{"formula": "hydroxylated α-cristobalite SiO₂(101) (single silanols, 4.9 OH/nm²)", "case": "band of the torsion of OH bonded to Hf (one mode per cell) at the reacting site before the step Hf-O-H* + HfCl4 → Hf-O-HfCl3* + HCl (earlier: HfCl4 binds at O-H and loses Cl as HCl, then H2O replaces the grafted group's Cl with OH, releasing HCl (three times)), computational cell 1.6 nm² in area", "xc": "DFT (PBEsol)", "remark": "not checked against measurements; less sure, as it couples to atoms that were held", "IR intensity per cell with the field normal to the surface [km/mol]": 11}
{"formula": "otherwise H-terminated Si(001)-2×1", "case": "band of the Ge-Si stretch of SiH3 bonded to Ge (mixed with the motion of the slab's own bonds; one mode per cell) at the reacting site after the step Si2H6(g) → SiH3* + SiH3* (at the two atoms of one dimer (bare Si and bare Ge)), computational cell 2.4 nm² in area", "xc": "DFT (PBEsol)", "remark": "not checked against measurements; the product may have lower forms", "IR intensity per cell with the field normal to the surface [km/mol]": 0.0}